{"compound": "reaction RhCp(CO)2* → RhCp(CO)* + CO* on Rh(111) precovered with 10.2 O per nm²", "system": "1.57 nm² cell", "method": "rev-vdW-DF2", "Rh-C distance in the transition state (breaking bond) [Å]": 3.01, "magnitude of the transition state's imaginary frequency (rigid slab) [cm-1]": 52, "net Bader charge on the adsorbate in the transition state [e]": 0.40, "zero-point correction to the forward barrier [eV]": 0.00}